Computed values

When aqueous-phase silicon–nitrogen bond hydrolysis assisted by H3PO4 in silicon nitride modeled as the Si(NH2)F2-NH2 cluster (microsolvated by 3 extra waters, 1 mol/L etchant, associative route) is calculated with PBE0-D3(BJ)/SMD//B3LYP-D4 (remark: this method missed its lab check; ωB97M-V's Si-N barriers are far below those from measured etch rates), the ΔG‡(25 °C, largest rise from reactants or any earlier minimum) is 67.6 kJ/mol and the log₁₀(k_TST/s⁻¹) per bond (25 °C, [etchant] = 1 M) is 1.0.
We ran PBE0-D3(BJ) on r²SCAN+rVV10 geometries on the reaction As-Se + H2O → As-OH + H-Se of one molecule with one As-Se bond in As2Se3 (amorphous) (attack on the As of an AsSe3 unit at one 2.52 Å bond chosen for a low saddle point, leaving Se shared by 2 As with a bridging angle of 87°) (remark: not checked against measurements; a learned potential made the glass; includes a lasting rearrangement of the glass) and found that its insertion energy of the intact molecule from the gas phase to a site beside the bond in the empty glass is -0.17 eV.
We ran harmonic transition-state theory on optB88-vdW//rev-vdW-DF2 on the reaction Al(CH3CH(CH2)CH3)Cl2* → Al(CH3CH(CH2)CH3)Cl* + Cl* on Al/Ir-terminated IrAl(110) (remark: the same calculation in rev-vdW-DF2 missed its lab check on barriers; the saddle has no imaginary mode on a rigid slab) and found that its log10 of the rate constant of the forward reaction in s⁻¹ at 200 °C is 8.8, its log10 of the rate constant of the forward reaction in s⁻¹ at 300 °C is 9.5, its log10 of the rate constant of the forward reaction in s⁻¹ at 400 °C is 10.0, its log10 of the site-normalized backward rate constant in s⁻¹ at unit coverages, 300 °C is 10.2 and its log10 of the reactive sticking probability at 300 °C is 0.0.
When a Si substitutional on In in ZB indium(III) arsenide (q = +1, defect density 1×10²⁰ cm⁻³, without phonon-carrier scattering) is calculated with r²SCAN + T-matrix and Boltzmann transport (remark: this method missed its lab check on dopants that give free carriers; the host's gap nearly or wholly closes in this functional), the average defect scattering rate of 0.5 THz phonons from mass contrast alone is 0.034 ns⁻¹, the average defect scattering rate of 1 THz phonons from mass contrast alone is 0.73 ns⁻¹, the average defect scattering rate of 1.5 THz phonons from mass contrast alone is 7.5 ns⁻¹ and the average defect scattering rate of 2 THz phonons from mass contrast alone is 38 ns⁻¹.
We ran HSE on (Li, Si)-codoped w-GaN with Li on 8.33% and Si on 16.7% of cation sites (fully relaxed Ga36Si8Li4N48 supercell, one special quasi-random structure) (remark: not checked against measurements) and found that its unit-cell edge length a is 3.143 angstrom and its c lattice parameter is 5.108 angstrom.
We ran HSE06 on r²SCAN geometries on an In atom (bonded to 6 O; 3.42 Å from the defect) at an O vacancy (charge 0; the missing O was bonded to 1 In, 1 Ga and 1 Zn; nearest metals Ga at 1.5 Å, Zn at 1.8 Å, In at 1.8 Å, In at 3.4 Å and Zn at 3.4 Å) in amorphous InGaZnO4 quenched at 3 K/ps (remark: such values missed their lab check, which had only other elements; a learned potential made the glass) and found that its indium-115 quadrupolar coupling C_Q is 360 MHz.
We ran PBE0-D3(BJ)//ωB97X-D3(BJ) on the gas-phase dissociative ionization e⁻ + CF2ICF2I → CF2ICFI⁺ + F + 2 e⁻ (parent molecule: tetrafluoro-1,2-diiodoethane) and found that its thermochemical reaction threshold ΔE(0 K) is 12.71 eV.
We ran rev-vdW-DF2//r²SCAN+rVV10 on the etch reaction LaF3(s) + 3 Hhfac(g) → La(hfac)3(g) + 3 HF(g) of periodic bulk crystal of LaF3 in P-3c1 (remark: only r2SCAN+rVV10 has a lab check's verdict) and found that its total reaction energy per atom removed is 2.97 eV.
When a pair of neutral Zn and Pd atoms in vacuum (lowest-energy spin-unrestricted solution found) is calculated with scalar-relativistic r²SCAN, the total spin squared ⟨S²⟩ at an interatomic distance of 0.7 Å is 0.00, the total spin squared ⟨S²⟩ at an interatomic distance of 0.8 Å is 0.00, the total spin squared ⟨S²⟩ at an interatomic distance of 0.9 Å is 0.00, the total spin squared ⟨S²⟩ at an interatomic distance of 1 Å is 0.00, the total spin squared ⟨S²⟩ at an interatomic distance of 1.1 Å is 0.00 and the total spin squared ⟨S²⟩ at an interatomic distance of 1.2 Å is 0.00.
When Si on N's site next to interstitial H in β-Si3N4 in P63/m (charge +1, spin 1/2, on the N site with 3 Si at a mean 1.74 Å, about Cs symmetry, nucleus: N with 3 Si at 1.75 to 1.77 Å, 2.57 Å from the atom with the most spin, mean of 2 alike) is calculated with HSE (remark: this charge is never the stable one), the ¹⁴N A-tensor eigenvalue of smallest magnitude is 20.3 MHz, the ¹⁴N HFC principal value Aii (second largest in magnitude) is 20.5 MHz, the principal ¹⁴N hyperfine coupling constant of largest magnitude is 39.6 MHz and the core polarisation term of the ¹⁴N isotropic HFCC is -6.01 MHz.
We ran r²SCAN+rVV10 on the reaction imidazole → N2C3H3* + H* (by N-H scission) on bare Mo(110) (1.12 nm² cell) and found that its net Bader charge of the reacting Mo atom at the TS is 0.29 e, its net Bader charge of the reacting N atom at the TS is -1.07 e and its net Bader charge of the reacting H atom at the TS is 0.05 e.
We ran HISS on a Re substitutional on Si in alpha-quartz silicon dioxide in P3221 (spin-polarized, total moment 4 μB at charge state -1 and 3 μB at charge state -2, not the lowest-energy structure but a metastable one at charge state -2) (remark: the spin is unsure) and found that its mass-weighted structural difference ΔQ = (Σ mi ΔR_i²)^½ between charge states -1 and -2 is 10.62 amu^½ Å and its peak atomic displacement for the -1/-2 charge-state pair is 0.83 angstrom.
When the C-O pair (C_Si–O_i) in 4H-silicon carbide in P63mc (4H polytype, charge 0, on the Si site with 4 C at 1.88 to 1.89 Å and the C site with 4 Si at 1.88 to 1.90 Å, atom: C with 4 C at 1.56 to 1.70 Å, part of the defect) is calculated with PBEsol ΔSCF on r²SCAN geometries (remark: such values missed their lab check), the C 1s core-level binding energy shift relative to the average over C sites in the perfect crystal is 2.98 eV.
When the gas-phase dissociative ionization e⁻ + SiBr4 → SiBr3⁺ + Br + 2 e⁻ is calculated with ωB97M-V//ωB97X-D3(BJ) (remark: not checked against measurements), the thermochemical reaction threshold ΔE(0 K) is 11.29 eV.
When the [0001] step on the (10-10) surface of hexagonal ruthenium metal (Ru) in P63/mmc (vicinal surface: (6-1-50), unreconstructed, step height: one layer, terrace width: 14.8 Å, terrace termination: short d12, edge termination: 2nd lowest PBEsol energy, min. CN: 5 (Ru)) is calculated with LDA on rescaled PBEsol geometries (remark: such dipoles came out smaller than the few measured ones), the step-induced dipole moment μ per edge repeat (μ > 0 lowers the work function) is 0.402 D.
When the process C2H3(g) + e⁻ → C2H2(g) + H⁺(g) + 2e⁻ (parent molecule: vinyl radical) is calculated with CCSD(T)//ωB97X-D3(BJ) (remark: not checked against measurements), the thermochemical reaction threshold ΔE(0 K) is 15.10 eV.
We ran r²SCAN on Al in an interstitial position in orthorhombic zirconium oxide (ZrO2) in Pca21 (remark: the spin is unsure; a lower state may be missing) and found that its number of singly occupied orbitals in the +3 charge state is 0.0, its number of singly occupied orbitals in the +1 charge state is 0.0, its number of singly occupied orbitals in the 0 charge state is 1, its number of singly occupied orbitals in the -1 charge state is 0.0 and its m_loc(Al), q = 0, PAW-sphere projection is 0.00 μB.
When palladium vacancy in amorphous Pd78Cu6Si16 (sample mean, one value per site) is calculated with PBEsol on r²SCAN geometries (remark: not checked against measurements; a learned potential made the glass; sites were chosen for an easy hop of the host's atom), the barrier for a nearby palladium atom to jump into the vacant site is 0.37 eV.
We ran r²SCAN+rVV10 on GaN (wurtzite), In content 8.33% of cation sites ((0001)-oriented film at -3% biaxial strain, single Ga44In4N48 special quasirandom structure) (remark: not checked against measurements) and found that its thickness-mode electromechanical coupling coefficient kt² is 0.7 %.
We ran r²SCAN-D4/SMD//B3LYP-D4 with no outer waters on the substitution of C3H3N2⁻ for H2O in aqueous [Ru(H2O)6]³⁺ to form [Ru(C3H4N2)(OH)(H2O)4]²⁺ (ligand, in any protonation state: imidazole) (remark: the same calculation in ωB97M-V/SMD missed its lab check; the method's mean absolute error on like measurements is 8.8 log units) and found that its log K for binding at 25 °C is 38.5.
When H in an interstitial position in C-type scandium(III) oxide (charge +1, C1 symmetry, local vibrational mode: the 3rd highest of 3, a bend or wag of H across its bond to O) is calculated with r²SCAN, the harmonic vibrational frequency is 880 cm^-1.
When gaseous Nb(SiH3)Cl4 (name: tetrachloro(silyl)niobium) is calculated with binary-encounter-Bethe (BEB) theory on Hartree-Fock orbitals with an ωB97M-V threshold (remark: not checked against measurements; Hartree-Fock's electronic state may differ from DFT's), the maximum total EI cross section is 19.8 Å² and the electron impact energy at maximum σ_ion is 70 eV.
When gallium-doped ZrO2, monoclinic P21/c polymorph, 12.5% cation-site substitution, 3.12% of O sites vacant as compensation (Zr28Ga4O62 SQS supercell, one configuration, matched to the polar phase's (001) plane at 0% biaxial strain, own lowest-energy orientation) is calculated with HSE06 on r²SCAN+rVV10 geometries (remark: not checked against measurements), the calculated energy gap (counting any defect levels) is 5.24 eV.
When interstitial O in TaN in P-6m2 (under 1 bar each of H2O and H2, if no compound forms) is calculated with r²SCAN (remark: not checked against measurements), the log10 of the equilibrium concentration of dissolved O in atoms per host atom at 100 °C is -35.9, the log10 of the equilibrium concentration of dissolved O in atoms per host atom at 400 °C is -21.1 and the log10 of the equilibrium concentration of dissolved O in atoms per host atom at 800 °C is -14.2.
When a vanadium substitutional on Ni in orthorhombic nickel monosilicide (NiSi) in Pnma is calculated with r²SCAN + defect scattering theory (remark: not checked against measurements), the Tr(Δρ0)/(3c) (c → 0) is 29.8 μΩ cm per at.%, the dilute-limit defect resistivity per at.% for current along a is 24.7 μΩ cm per at.%, the b-axis residual resistivity per atomic percent in the dilute limit is 29.9 μΩ cm per at.% and the dilute-limit defect resistivity per at.% for current along c is 34.7 μΩ cm per at.%.
When an O atom (bonded to 1 Si at 1.65 Å and 2 Hf at 2.20 to 2.22 Å; 0.4 Å into the amorphous SiO2 from the interface) in a stack of amorphous HfO2 on amorphous SiO2 (model 2) is calculated with HSE06 ΔSCF (remark: atoms' shifts narrowly missed their lab check; one small model of the interface; includes this model's interface dipole), the O 1s chemical shift from the average binding energy in the bulk-like region of the amorphous HfO2 is 0.82 eV.
We ran BEEF-vdW on rescaled rev-vdW-DF2 geometries on aluminum substituted for one titanium atom 1.3 Å beneath the aluminum-terminated (110) surface of Al3Ti (remark: the same calculation in rev-vdW-DF2 missed its lab check on pure metals) and found that its ΔE_sub (Al from Al(s), Ti to Ti(s)) is 1.68 eV and its energy of the impurity at this site relative to the same kind of site 4.0 Å deep (negative means more stable here) is -0.01 eV.
We ran HSE06 ΔSCF on an N atom (bonded to 1 H at 1.03 Å and 3 Si at 1.80 to 1.83 Å; bonded to the added H; 1.9 Å into the amorphous Si4O5N2 from the interface) at interstitial H (charge +1; 1.7 Å into the amorphous Si4O5N2 from the interface) in a stack of Si4O5N2/Si(001) (remark: atoms' shifts narrowly missed their lab check; one small model of the interface) and found that its N 1s chemical shift relative to the same atom in the absence of the defect is 2.92 eV.
When the first intermediate in the aqueous cleavage of the Si-N bond of Si(NH2)2-NH in the ring Si(NH2)2NH(SiH2NH) (a cluster model of silicon nitride) by acid hydrolysis with H3O⁺ (3 further explicit waters, etchant at 1 mol/L, associative path; at this point: adduct) is calculated with B3LYP-D4/C-PCM, the Si–N_LG distance (LG: leaving group) is 1.843 angstrom, the length of the new Si-O bond is 1.774 angstrom and the ∠(new bond, bond to LG) is 94 deg.
When HCHO(ads) → HCO(ads) + H(ads) on Si-terminated tetragonal WSi2(112) is calculated with r²SCAN+rVV10//rev-vdW-DF2 (remark: not checked against measurements), the ΔE_rxn (species adsorbed separately) is 0.17 eV.
We ran DD-PBE0 on HSE06 geometries on a Ti substitutional on Sn in rutile stannic oxide (charge +1, spin 1/2, about C2v symmetry, nucleus: Sn with 6 O at 2.05 to 2.10 Å, 4.76 Å from the atom with the most spin) (remark: the isotropic part lacks core polarization) and found that its isotropic component of the tin-119 hyperfine tensor is 10.7 MHz and its axial component b of the tin-119 hyperfine tensor (A∥ = A_iso + 2b) is 0.40 MHz.
When P42/nmc tetragonal Hf0.5Zr0.5O2, Lu on 6.25% of cation sites, compensating O vacancies on 1.56% of O sites (fully relaxed Hf15Zr15Lu2O63 supercell, one special quasi-random structure) is calculated with r²SCAN+rVV10, the O effective coordination number is 3.4 and the average length of bonds to O is 2.157 angstrom.